With PBEsol ΔSCF on r2SCAN+rVV10 geometries, we obtain for an O atom (in C10H24N3O3W; bonded to O and C) of the adsorbed product of the step O-W(NtBu)2(NMe2)* + O3 → O-W(NtBu)2(NMeCH2-OOOH)* (earlier: W(NtBu)2(NMe2)2 binds at O-H and loses NMe2 as HNMe2) on (101)-oriented α-cristobalite SiO2 with a single-silanol surface concentration of 4.9 × 10¹⁴ cm⁻² (coverage 0.61 per nm²) (remark: its lab check passed, but had no case like this; the product may have lower forms; less sure, as electrons probably drifted into a level that the hole pulls down) an O 1s BE (vs. E_vac of the adsorbate-free surface, one-point calibration to experiment) of 539.39 eV and an E_B(O 1s) − E_B(substrate O 1s) of 1.45 eV.